Q: What does r²SCAN give for In₂Bi₂S₂SeTe₃ (Imm2, no. 44)?
A: The Bi–neighbour distance averaged over the 6 closest atoms is 3.063 Å.

Q: What does r²SCAN+rVV10 give for Ge₂BiSb₃Se₈ (Pm, no. 6)?
A: The Bi–neighbour distance averaged over the 6 closest atoms is 2.947 Å and the Sb–neighbour distance averaged over the 6 closest atoms is 2.897 Å.